First-principles data

Calculations on Si in place of Al paired with C in place of N at the 180° domain wall on (11-20) in wurtzite AlN (the armchair inversion boundary, charge 0, defect at (0.333, 0.667, 0) and (0.333, 0.667, -0.5) of the non-polar parent's cell, one defect per 107 Å² of wall, wall moving held flat) with LDA on r2SCAN+rVV10 geometries (remark: not checked against measurements) yield a domain-wall step barrier through the defect, easier direction of 1.311 eV, a ΔE‡ of the domain-wall step through the defect, harder direction of 1.988 eV, a highest overall energy barrier for domain-wall motion past the defect in the easier direction of 1.987 eV, an overall energy barrier for the domain wall to pass the defect, harder direction of 2.701 eV and an Eb of the pristine domain wall (same wall area) of 1.946 eV.